Task: estimate the r²SCAN+D3(BJ) result for K₂SiF₂Cl₄ (space group C2/m, no. 12) (remark: doubtful: it includes the strain energy of another functional's geometry).
Answer: E_f -2.33 eV per atom